DFT results

Q: What does r2SCAN+rVV10 give for PbBi2TiO6 in R3, No. 146?
A: The volume per atom is 14.7 Å3/atom.

Q: What does r²SCAN give for Ca2RhNiZn in Imm2, No. 44?
A: The D(E) averaged from about 0.2 eV below to about 0.2 eV above E_F is 0.424 states/eV per atom.

Q: What does HSEsol give for MgTiCu4In2 in P4/mmm, No. 123?
A: The D(E) averaged from about 0.2 eV below to about 0.2 eV above E_F is 0.290 states/eV per atom.

Q: What does r²SCAN give for MgHg2S3 in Cmc21, No. 36?
A: The lowest Γ-point phonon frequency excluding acoustic modes (imaginary reported as negative) is 26.04 cm^-1, the isotropic average of the lattice thermal conductivity tensor at 300 K is 0.820 W/(m K) and the average lattice thermal conductivity of the isotopically pure crystal at 300 K is 0.826 W/(m K).

Task: estimate the r²SCAN result for A15 Cr3Si ((110) in-plane biaxial strain of -3.6%).
Answer: theoretical density 7.134 g/cm³, average distance from each atom to its closest neighbor 2.259 Å, minimum first-shell distance around Si 2.432 Å, longest Si bond length in the first coordination shell 2.547 Å and out-of-plane strain normal to (110) 2.569 %
Experiment gives unstrained Cr3Si (A15, Pm-3n) a density of 6430 kg/m³.

Task: estimate the r²SCAN result for TiIrCu in Cmcm, No. 63 (7.5 GPa).
Answer: volume per atom 13.5 Å3/atom

Task: estimate the PET-MAD-S 1.6 (machine-learned potential) result for Rb2ZrClI4Br in I4mm, No. 107 (remark: doubtful: the cell and its end members may not have kept one structure).
Answer: mixing energy relative to Rb2ZrClBr5 and Rb2ZrClI5 in the I4mm structure -5.497 meV/atom

Task: estimate the r2SCAN+D3(BJ) result for Zr3S3Se2Te in P3m1, No. 156 ((0001) in-plane biaxial strain of -2.4%).
Answer: D(E) averaged from about 0.2 eV below to about 0.2 eV above E_F 0.181 states/eV per atom, ΔE vs. the undeformed cell 11.39 meV/atom and mean in-plane normal stress in the tension-positive convention -3.227 GPa

Q: What does HSE06+D3 give for Se in Cmcm, No. 63?
A: The calculated electronic band gap is 1.55 eV.
As measured, Se (P3121) has a band gap of 1.79 eV.

Task: estimate the GGA-PBEsol result for Y3AlO in Pm-3m, No. 221.
Answer: lowest Γ-point phonon frequency excluding acoustic modes (imaginary reported as negative) 151.2 cm^-1, EPC constant λ 0.351 and electronic mean free path at T = 300 K 6.361 nm

Q: What does SCAN+rVV10 give for rhombohedral BiFeO3 in R3c, No. 161 ((0001) in-plane biaxial strain of -3%)?
A: The total magnetic moment per atom is 0.00 Bohr magnetons per atom.
Experiment gives BiFeO3 (perovskite) a saturation moment per atom of 0.01 μB (in a saturating field, 5 K, weak ferromagnetism of canted antiferromagnet, epitaxial film, SQUID magnetometry).

Task: estimate the SCAN0 result for BeMg3Se4 in I-42m.
Answer: volume per atom 23.3 Å3/atom

Task: estimate the r2SCAN-L result for LaZnGe2Si in I4mm (remark: doubtful: it includes the strain energy of another functional's geometry).
Answer: formation energy from the elements -0.34 eV atom⁻¹

Q: What does rigid-ion Morse (force field) give for thortveitite-type Sc2Ge2O7 ((100) in-plane biaxial strain of +0.75%)?
A: The ΔE vs. the undeformed cell is 1.153 meV/atom and the mean in-plane normal stress in the tension-positive convention is 1.936 GPa.

Q: What does GGA-PBEsol give for famatinite-type In0.75Ga0.25As?
A: The shear modulus (VRH average) is 29.69 GPa, the Hill-averaged Young's modulus is 76.21 GPa, the single-crystal elastic constant C11 is 84.99 GPa, the single-crystal elastic constant C12 is 45.40 GPa, the single-crystal elastic constant C13 is 45.59 GPa and the single-crystal elastic constant C33 is 84.48 GPa.

Q: What does r2SCAN+SOC give for SrBi2S6 in P-31m, No. 162 (uniaxial strain ε = -1% along [1-100])?
A: The volume per atom is 28.1 Å3/atom.